Simulation summary

bilayer Mn2Ga2S5 was studied in r²SCAN+rVV10, where its normal stiffness equals 44.1 GPa/nm, its shear stiffness equals 12.3 GPa/nm and its gap between the layers' outermost nuclei equals 3.17 Å.
Within r²SCAN+rVV10 with HSE06 band edges, a film of monoclinic praseodymium niobate (22-1) on cubic calcium fluoride (111) (remark: 4f levels left out) is found to have a valence offset (film less substrate) of 2.75 eV and a conduction offset (film less substrate) of -1.50 eV.